Calculated properties

FeCoNi4 (space group P2_1/m) by BEEF-vdW => electronic density of states near the Fermi level (within about 0.4 eV) 1.073 states/eV per atom, spin polarization near the Fermi level -62.71 %, largest local magnetic moment (spin contribution) 2.751 μ_B
NaSbF6 (sodium hexafluoroantimonate) (space group Fm-3m) by r²SCAN+SOC => CBM effective mass 0.89 m_0